orthorhombic ordered Mg0.2Zn0.8O [#71] by rigid-ion Morse (force field) (remark: without LO-TO splitting) => ω_max(Γ) 670 cm-1
Nb5CrMn4 [P4/mmm] by PET-OMat-S (machine-learned potential) (remark: without LO-TO splitting) => ω_max(Γ) 295 cm-1
monoclinic InAu5Sb2 [#11] by PET-OMAD-S (machine-learned potential) (remark: without LO-TO splitting) => ω_max(Γ) 150 cm-1
tetragonal Mg3La4Y [#123] by DFT-PBEsol (remark: without LO-TO splitting) => ω_max(Γ) 207 cm-1
tetragonal Hf2MnB2 [#127] by SevenNet-l3i5 (machine-learned potential) (remark: without LO-TO splitting) => ω_max(Γ) 724 cm-1
tetragonal ScCoBN [#129] by PET-OMat-S (machine-learned potential) (remark: without LO-TO splitting) => ω_max(Γ) 999 cm-1
orthorhombic Pd3CuGa2 [#72] by DFT-PBEsol (remark: without LO-TO splitting) => ω_max(Γ) 308 cm-1
monoclinic LaCu2F6 [#12] by DFT-PBEsol (remark: without LO-TO splitting) => ω_max(Γ) 442 cm-1